{"formula": "(101) surface of α-cristobalite SiO2 with 4.9 Q³ silanols/nm²", "case": "band of the bend of OH bonded to Al (mixed with the motion of the slab's own bonds; the lower in wavenumber of 2 such; one mode per cell) at the reacting site before the step Al-O-H* + Hf(NMe2)4 → Al-O-Hf(NMe2)3* + HNMe2 (earlier: AlMe3 monomer binds at O-H and loses Me as CH4, then H2O replaces the grafted group's Me with OH, releasing CH4 (twice)), 1.6 nm² supercell", "xc": "r2SCAN+rVV10", "remark": "such values missed their lab check in r2SCAN+rVV10; less sure, as it couples to atoms that were held", "harmonic frequency [cm^-1]": 670}